Simulation summary

InCl3 (C2/m) by HSE06+D3 => volume 27.7 Å³/atom
monoclinic Ag2CdSiS3Te(010) surface (Cm), d_slab = 7.9 Å by optB88-vdW => ionization energy 5.78 eV
hexagonal ZrO, P_O defect, 1 of 18 replaced by BEEF-vdW (remark: doubtful: it includes the strain energy of another functional's geometry) => substitution energy 4.93 eV
tetragonal PbSn4S5 (I4), neutral Sn_S defect (next to 1 Pb and 5 Sn), 30-atom supercell, elemental reference states by PBEsol => defect formation energy 2.00 eV
V2GaC MAX phase, Au_V defect, 1 of 16 replaced by PET-OMAD-S (machine-learned potential) => substitution energy 3.47 eV
tetragonal Ga5As4Sb (I-4m2), neutral V_Ga defect (site 3 of 3), 30-atom supercell, elemental reference states by MACE-MPA-0 (machine-learned potential) => defect formation energy 1.51 eV
In2GaP2As (Cm), (010) surface, 8.2 Å film by HSE06 => theoretical smallest direct gap 1.957 eV
monoclinic Pb3SnS4(010) surface (P21/m), d_slab = 8.3 Å by HSE06 => ionization energy 5.03 eV
rhombohedral Mo2C(11-20) surface (R-3m), d_slab = 10.4 Å by PBEsol => surface energy 3.60 J/m2
tetragonal Fe4Co3PtNi2(110) surface (P4mm), d_slab = 8.0 Å by PBEsol => mean distance to the nearest neighbour 2.378 Å, distance between the film's outermost nuclei 6.237 Å, shortest distance between two atoms 2.311 Å
rhombohedral Sc2IrPt3 (R-3m) by PET-OMat-S (machine-learned potential) => energy of formation -0.89 eV/atom
YFeF6, Co_Fe defect in a sheet, 25% Co substitution by r2SCAN => electron affinity 7.30 eV
Mg2Si3O8 (C2/m) by r2SCAN-L => theoretical smallest direct gap 6.259 eV
HgZn2S2Se (P3m1), Li substituting for Hg, 1 in 4 by r2SCAN => lattice constant a 3.936 Å, lattice constant c 9.846 Å, mean distance from the doped site to its 4 nearest neighbours 2.373 Å, change in volume per atom -2.838 %
LaScPd6 (P4/mmm), neutral La vacancy, 32-atom cell by r2SCAN-L => density of states within about 0.4 eV of the Fermi level 0.637 states/eV per atom
orthorhombic Hg3Zn3S4Se2 (Pmm2), neutral S_Se defect (next to 4 Hg), 24-atom supercell by r2SCAN => mean outward shift of the defect site's first shell of neighbours -0.084 Å, largest shift of a host atom 0.095 Å
chalcopyrite AgInSe2(110) surface, d_slab = 10.7 Å by r2SCAN => electron affinity 4.57 eV
orthorhombic Pu2Pt (Pnma) by LDA => net moment 3.80 μB/atom
Fe4IrAl5, film, in (110) orientation,, film thickness ~8 Å by BEEF-vdW => net moment 0.55 μB/atom
orthorhombic BeZnSe2(110) surface (Pmn21), d_slab = 10.2 Å by PBEsol => surface energy 0.92 J/m2
In4Al3P6As (R3m), Hg substituting for In (site 1 of 4), 1 in 12 by PBEsol => substitution energy 1.27 eV
tetragonal V4Mo5 (I4/mmm) by r2SCAN => theoretical band gap 0.00 eV
rhombohedral Fe5Al2 (R-3m) by HSE06 (remark: doubtful: it includes the strain energy of another functional's geometry) => energy of formation -0.11 eV/atom
In4S3Se3 (C2), (100) surface, 14.7 Å film by HSE06 => surface energy 0.31 J/m2
NaLa2TlSeS3 (Pm) by HSE06 => hole mass (harmonic mean over directions) 0.356 m_e, energy of mixing from NaLa2TlSe4 and NaLa2TlS4 in the P2/m structure 4.024 meV/atom
hexagonal IrB(11-20) surface (P-6m2), d_slab = 7.5 Å by r2SCAN+SOC => density of states within about 0.2 eV of the Fermi level 0.435 states/eV per atom
hexagonal LaAlGe (P63/mmc), Sr_La defect (site 1 of 2), 1 of 12 replaced by vdW-DF3-opt2 => density of states within about 0.4 eV of the Fermi level 0.377 states/eV per atom
rhombohedral PtAl4Si (R-3m) by HISS => density of states within about 0.4 eV of the Fermi level 0.277 states/eV per atom
rhombohedral CdZn2S3(11-20) surface (R3m), d_slab = 7.8 Å by vdW-DF2 => electron affinity 4.43 eV
monoclinic KICl2(001) surface (C2/c), d_slab = 17.3 Å by r2SCAN+D3(BJ)-ATM+SOC => ionization energy 6.52 eV
NaMgIrH6 (F-43m) by B3PW91 => theoretical widest gap near the Fermi level 5.060 eV, theoretical gap between filled and empty levels 5.060 eV
monoclinic La3Pd4Ge4 (C2/m), Ga_Ge defect (5-fold site), 1 of 12 replaced by PBEsol => substitution energy 0.19 eV